orthorhombic AlNaK2AsP (space group Ima2) was studied in HSE06@PBE, where its computed bandgap energy equals 1.9 eV. Within GGA-PBEsol, cubic TiZrSrBaO6 (space group F-43m) is found to have a B0 of 173 GPa. Within r2SCAN+rVV10, orthorhombic PtCoGeSi (space group Pmn2_1) is found to have a density of electronic states g(E) within roughly 0.2 eV on either side of the Fermi level of 0.180 states/eV per atom. Within GGA-PBEsol, the (0001) face of trigonal Al2Mg (space group P-3m1) (14.3 Å thick film) is found to have a mean nearest-neighbor separation of 2.920 Å, a film thickness (nucleus to nucleus) of 12.18 Å and a minimum interatomic distance of 2.838 Å.